YAgSe2 (C2/m), -1% biaxial strain in the (010) plane / r2SCAN / strain-induced change in total energy: 1.288 meV atom⁻¹ / ⟨σ_∥⟩ (tension positive): -0.797 GPa
BiSbTe2S (P2/m) / r2SCAN+D3(BJ) / formation enthalpy: -0.3 eV/atom
Pt2SiGe3 (P3m1) / LDA / D(E) averaged from about 0.2 eV below to about 0.2 eV above E_F: 0.406 states/eV per atom
Ba4SiGeS4Se4 (Pm), +1.5% uniaxial strain along [010], other dimensions held / DD-RSH-CAM / theoretical minimum direct energy gap: 3.908 eV
ZrPt2S2Se4 (P3m1) / r2SCAN+D3(BJ) / D(E) averaged from about 0.2 eV below to about 0.2 eV above E_F: 0.116 states/eV per atom
BaMgCd (P-6m2) / PBEsol / formation enthalpy: -0.2 eV/atom
NbMo7 (Im-3m) / r2SCAN / λ_e-ph: 0.332 / electronic mean free path ℓ at 300 K: 15.86 nm
LaYV2O8 (I-4) / r2SCAN / conduction-band effective mass: 2.11 m0
AlB5Sb5As (Pm) / r2SCAN / theoretical minimum direct energy gap: 0.773 eV
Hf4SiGe3 (Pm) / PBEsol / formation enthalpy: -0.8 eV/atom
Mg2SiGeAs4 (I-4) / PBEsol (remark: doubtful) / conduction-band effective mass: 0.11 m0
LuTi2Ga4 (I4/mmm), +3.6% uniaxial strain along [001], other dimensions held / PET-OMAD-S (machine-learned potential) (remark: without LO-TO splitting) / highest optical phonon frequency at Γ: 272 cm^-1
Hf2N2Te (P63/mmc) / PET-OMAD-S (machine-learned potential) / formation enthalpy: -1.6 eV/atom
WVC2 (Amm2) / HSE06 (remark: doubtful: it includes the strain energy of another functional's geometry) / formation enthalpy: -0.2 eV/atom
Ag2CdGeSeS3 (Cm) / HSE06 (remark: doubtful: it includes the strain energy of another functional's geometry) / Ag2CdGeS4–Ag2CdGeSe4 mixing energy (I-42m endmembers as reference): 2.791 meV atom⁻¹
AgTlGeF6 (P312) / LDA / theoretical minimum direct energy gap: 2.901 eV
Ra2LaMoO6 (Fm-3m) / r2SCAN / D(E) averaged from about 0.2 eV below to about 0.2 eV above E_F: 0.415 states/eV per atom
wurtzite ZnO (P63mc), +3% shear strain between [0001] and [11-20] / HSE06 / theoretical minimum direct energy gap: 2.478 eV; vs expt.: unstrained ZnO (wurtzite, P63mc): band gap 3.37 eV
Ti6Ga2As (P-62m) / PBEsol / average volume per atom: 16 Å³/atom
Mo4CuPt3 (Amm2) / PBEsol / D(E) averaged from about 0.2 eV below to about 0.2 eV above E_F: 0.658 states/eV per atom / VRH shear modulus G: 127.1 GPa / VRH Young's modulus: 331.9 GPa / Poisson's ratio ν_H in the Hill approximation: 0.305 / v_L (polycrystal): 5.548 km/s / aggregate shear-wave velocity V_S: 2.938 km/s
ScAlCO (R-3m) / MACE-MPA-0 (machine-learned potential) / lowest optical-branch frequency at the BZ center (negative for an imaginary mode): 117.1 cm^-1
MgAc2O4 (I4/mmm) / HSE06 / bulk elastic modulus: 142 GPa
Ga2AlP2Sb (P3m1), at 6 GPa / PBEsol / average volume per atom: 21 Å³/atom
Li3CeBi2 (P-3m1) / HISS / largest on-site spin moment: 1.008 Bohr magnetons
Cs2ZnSnCl6 (Fm-3m) / vdW-DF-cx (remark: doubtful: it includes the strain energy of another functional's geometry) / formation enthalpy: -1.8 eV/atom
Sc2Pd2ZnAu (Amm2) / r2SCAN (remark: without LO-TO splitting) / highest optical phonon frequency at Γ: 257 cm^-1
CaSnF6 (P312), at 16 GPa / QSGW / theoretical electronic band gap: 11.9 eV
Pd3Cu5 (Cmmm), +2.4% uniaxial strain along [001], other dimensions held / HSE06 / D(E) averaged from about 0.2 eV below to about 0.2 eV above E_F: 0.250 states/eV per atom / strain-induced change in total energy: 4.513 meV atom⁻¹ / uniaxial tensile stress (negative in compression): 4.584 GPa
HgZn3SSe3 (P3m1) / WC (remark: doubtful: it includes the strain energy of another functional's geometry) / formation enthalpy: -0.5 eV/atom
La3AuGa2 (P4/mmm) / optPBE-vdW / average volume per atom: 27 Å³/atom
Na4AuBr3 (Cmmm) / PBEsol / aggregate shear-wave velocity V_S: 1.619 km/s / Debye temperature Θ_D from the average sound velocity: 181.0 K
Ti3MoC4 (R-3m) / SevenNet-0 (machine-learned potential) (remark: without LO-TO splitting) / highest optical phonon frequency at Γ: 666 cm^-1